We ran PBE on Cd4HgS5 (I-4) and found that its lowest optical phonon frequency at Γ (imaginary shown as negative) is 41.20 cm-1.
When HfTiN2 (Pmmn) (-3% biaxial strain in the (001) plane) is calculated with PET-MAD-S 1.6 (machine-learned potential), the lowest optical phonon frequency at Γ (imaginary shown as negative) is 115.0 cm-1.
When PdP2 (C2/c) (+0.5% biaxial strain in the (001) plane) is calculated with LDA, the lowest optical phonon frequency at Γ (imaginary shown as negative) is 117.8 cm-1.
We ran PBE on NbMo (Cmmm) and found that its lowest optical phonon frequency at Γ (imaginary shown as negative) is 190.2 cm-1.
We ran RPBE on KNaTa2S6 (P4/mmm) and found that its lowest optical phonon frequency at Γ (imaginary shown as negative) is -64.35 cm-1.
When Li4AsH (I41/a) is calculated with PBE+D3, the lowest optical phonon frequency at Γ (imaginary shown as negative) is 67.54 cm-1.
We ran PBEsol on RuWO5 (Amm2) and found that its lowest optical phonon frequency at Γ (imaginary shown as negative) is 64.13 cm-1.
We ran SevenNet-l3i5 (machine-learned potential) on cubic perovskite YAlO3 (Pm-3m) and found that its lowest optical phonon frequency at Γ (imaginary shown as negative) is -87.79 cm-1.